First-principles data

* Mg3VO4 (1 2 1) (P2/c, No. 13): r²SCAN+U E_vac − E_VBM 2.50 eV
* Mg8ZnN6 (11-20) (P63/mcm, No. 193): DFT (r2SCAN) E_vac − E_VBM 3.32 eV
* Zn3MoN4 (Pmn21), (010) surface: DFT (r2SCAN) E_vac − E_VBM 5.54 eV
* WO2F2 (Pmc21), (100) surface: r²SCAN+rVV10 E_vac − E_VBM 9.14 eV
* Sr5Nb4O15 (0001) (P-3c1, No. 165): DFT (r2SCAN) E_vac − E_VBM 5.54 eV
* SrCuScTe3 (0 1 1) (Cmcm, No. 63): r²SCAN+rVV10 E_vac − E_VBM 4.79 eV
* alpha-PbO2-type GeO2 (0 2 1): DFT (r2SCAN) E_vac − E_VBM 8.43 eV
* Ni3Fe2(SeO3)6·2H2O (0 0 1) (P-1, No. 2): r²SCAN+U+rVV10 E_vac − E_VBM 5.93 eV
* jeppeite (K2Ti6O13), (1 0 0) face: DFT (r2SCAN) E_vac − E_VBM 6.03 eV
* In2Mo3O12 (Pbcn), (100) surface: DFT (r2SCAN) E_vac − E_VBM 8.29 eV
* B1 CaSe (1 0 0): r²SCAN+rVV10 E_vac − E_VBM 5.01 eV
* MnSc2Se4 (1 0 0) (Fd-3m, No. 227): DFT (r2SCAN) E_vac − E_VBM 5.83 eV
* Au2C3S3 (C2/m), (11-1) surface: DFT (r2SCAN) E_vac − E_VBM 5.41 eV
* Li10Zn4O9 (P42/nmc), (301) surface: DFT (r2SCAN) E_vac − E_VBM 3.93 eV
* RbCu2TaTe4 (Ama2), (010) surface: r²SCAN+rVV10 E_vac − E_VBM 4.13 eV
* TlAgCdTe3 (0 1 0) (Cm, No. 8): r²SCAN+rVV10 E_vac − E_VBM 5.22 eV
* ordered MgTe0.8S0.2 (2 1 0) (I-4, No. 82): r²SCAN+rVV10 E_vac − E_VBM 6.02 eV
* Li2W2O7 (0 0 1) (P-1, No. 2): DFT (r2SCAN) E_vac − E_VBM 8.54 eV
* orthorhombic LaInO3 (1 2 1): r²SCAN+rVV10 E_vac − E_VBM 6.05 eV
* zircon-type LuPO4 (1 0 0) (I41/amd, No. 141): DFT (r2SCAN) E_vac − E_VBM 7.69 eV
* V2O5 (0 0 1) (Pnma, No. 62): r²SCAN+D4 E_vac − E_VBM 9.10 eV
* ordered GdIn0.125Al0.875O3 (0 2 -3) (P-1, No. 2): DFT (r2SCAN) E_vac − E_VBM 6.45 eV
* cubic Sc2O3 (Ia-3), (111) surface: DFT (r2SCAN) E_vac − E_VBM 6.37 eV
* BaNb4O11 (11-20) (P6322, No. 182): DFT (r2SCAN) E_vac − E_VBM 6.64 eV
* Ni2V2O7 (0 1 0) (P21/c, No. 14): r²SCAN+U E_vac − E_VBM 8.05 eV
* ordered Hf0.875Ti0.125O2 (1 1 1) (P-1, No. 2): DFT (r2SCAN) E_vac − E_VBM 6.86 eV
* Ca2Zn(PO4)2 (0 0 1) (C2/m, No. 12): DFT (r2SCAN) E_vac − E_VBM 7.30 eV
* Sr2P2O7 (0 1 1) (Pnma, No. 62): r²SCAN+rVV10 E_vac − E_VBM 5.37 eV
* LiCu2O2 (0 0 1) (Pnma, No. 62): DFT (r2SCAN) E_vac − E_VBM 3.99 eV
* MgZnTeSe (R3m), (11-20) surface: r²SCAN+rVV10 E_vac − E_VBM 5.74 eV
* thortveitite-type Zn2V2O7 (1 1 0): r²SCAN+rVV10 E_vac − E_VBM 7.70 eV
* Sr24Hf5SbO36 (11-20) (P-3, No. 147): DFT (r2SCAN) E_vac − E_VBM 1.91 eV